First-principles data

[DFT (PBE)] K₂RbBi [Fm-3m, cubic] (remark: doubtful: the gap is so narrow that the bands may be crossed or inverted): theoretical Eg = 0.13 eV
[DFT (LDA)] BiSb₃Te₆ [Cm, monoclinic], v(Te) (q = 0) (site 4 of 6), 30-atom cell, chemical potentials of the pure elements (remark: doubtful: it includes the strain energy of another functional's geometry): defect formation enthalpy ΔHf = 1.69 eV